Simulation summary

Compound & Symmetry & Theory & Layer strain when freed [%] & Layer spacing in the crystal [Å] & Shortest contact between layers [Å] \\
\hline
Pd5InSe2 & I4/mmm & r2SCAN+rVV10 & -0.5 & 9.14 & 3.56 \\
trigonal Ta2CSeS & #156 & r2SCAN+rVV10 & 0.0 & 8.83 & 3.65 \\
monoclinic AlCl3 & #12 & r2SCAN+rVV10 & 0.0 & 5.81 & 3.65 \\
AgTa4S8 & Pm & r2SCAN+rVV10 & 0.0 & 13.16 & 3.47 \\
TaS3 & P21/m & r2SCAN+rVV10 & 0.0 & 8.76 & 3.65 \\
Ti3Te2 & I4/mmm & r2SCAN+rVV10 & 0.0 & 8.88 & 4.06 \\
hexagonal ZrSeS & #186 & r2SCAN+rVV10 & 0.0 & 6.10 & 3.77 \\
Ti2AsSe2 & R-3m & r2SCAN+rVV10 & 0.0 & 9.05 & 3.65 \\
tetragonal CoRuSe2 & #115 & r2SCAN+rVV10 & -0.2 & 5.36 & 3.68 \\
HfGeTe & P4/nmm & r2SCAN+rVV10 & -0.3 & 9.91 & 4.01 \\
monoclinic C4H5CdN2O4P & #14 & r2SCAN+rVV10 & -0.5 & 12.36 & 2.31 \\
rhombohedral Y3N2 & #166 & r2SCAN+rVV10 & -0.3 & 8.72 & 3.85 \\
rhombohedral AuZnBi & #166 & r2SCAN+rVV10 & -1.4 & 8.78 & 3.46 \\